Calculated properties

According to DFT-LDA, La6Zr3O2 [#139] has a density of states within about 0.4 eV of the Fermi energy of 1.353 states/eV per atom. At the HISS level, NbSn3S8 [#164] shows a density of states within about 0.4 eV of the Fermi energy of 0.250 states/eV per atom. At the PBEsol+SOC level, YRu2GeP [#107] shows a density of states within about 0.4 eV of the Fermi energy of 0.395 states/eV per atom. At the HSE06 hybrid DFT level, HfZr4VN6 [#156] (remark: not the ground state; doubtful) shows a density of states within about 0.4 eV of the Fermi energy of 0.359 states/eV per atom. According to HSE12s, WSbO4 [Pnc2] (on the lattice of WBiO4) has a density of states within about 0.4 eV of the Fermi energy of 0.237 states/eV per atom. At the optB88-vdW level, La4CuAu2Ge [#25] shows a density of states within about 0.4 eV of the Fermi energy of 0.967 states/eV per atom. According to HSE12s+SOC, PtTiNb2S8 [#156] has a density of states within about 0.4 eV of the Fermi energy of 0.300 states/eV per atom. According to HSE06 hybrid DFT, HfNiCuAl [Imm2] has a density of states within about 0.4 eV of the Fermi energy of 0.322 states/eV per atom.